Computed values

| crystal | case | functional | remark | SAM thickness (uncoated surface's top atom to molecules' top atom, H atoms excluded) [Å] |
|---|---|---|---|---|
| bare Ru(0001) substrate | ordered monolayer of the phosphonic acid C18H39O3P (R-PO(OH)2 → RPO3H* + ½ H2, R = octadecyl), grafting density 4.54 molecules/nm², 2 per simulation cell | rev-vdW-DF2 | this kind of calculation missed its lab check | 20.7 |